Calculated properties

According to r2SCAN, TmP5 [P21/m] (remark: 4f levels left out) has a band-gap shift per unit pressure of -18.8 meV/GPa, a theoretical volumetric deformation potential of the energy gap of 1.34 eV, a theoretical dE_g^dir/d ln V of 0.60 eV and a bulk modulus of elasticity of 70.9 GPa.